Simulation summary

Within r²SCAN+rVV10//rev-vdW-DF2, the reaction Mo(CH2CHCH2)Cp(CO)2(g) + 3 CH3OH(g) → Mo(s) + 8/3 CH3CHCH2(g) + 3 HCHO(g) + 2 CO(g) (remark: this method missed its lab check, putting depositions too far uphill) is found to have an electronic reaction energy of 4.48 eV, a reaction free energy with each gas at 1 bar (200 °C) of 1.13 eV, a reaction free energy with each gas at 1 bar (300 °C) of 0.52 eV and a reaction free energy with each gas at 1 bar (400 °C) of -0.07 eV.